Computed values

r2SCAN gives Al₂ZnAg₂ [C2/c] a L* value of 88, an a* value of 0.00, a CIELAB b* of -2 and a chroma (C*ab) of 2.
r2SCAN gives Zn₃MgY [Cmcm] a L* value of 83, an a* value of 1, a CIELAB b* of 9 and a chroma (C*ab) of 9.
r2SCAN predicts that SrPdAgSn2 [I-4m2] has a L* value of 70, an a* value of 10, a CIELAB b* of -7 and a chroma (C*ab) of 12.
r2SCAN predicts that BiPtPd₂ [P4/mmm] has a L* value of 85, an a* value of -2, a CIELAB b* of 2 and a chroma (C*ab) of 3.